1. trimolybdenum silicide (space group Pm-3n), bound N–vacancy pair, with the vacancy on the Si site,, 4 Mo adjacent to N, one Mo relocated from its regular position to one of the Si sites, including the cost of creating the vacancy, reference states: gaseous N2 for N, pure Si for the removed atom: PBEsol on rescaled r2SCAN geometries (remark: not checked against measurements) solution energy (without zero-point energy) 3.88 eV, solution energy (with zero-point energy from r2SCAN) 3.90 eV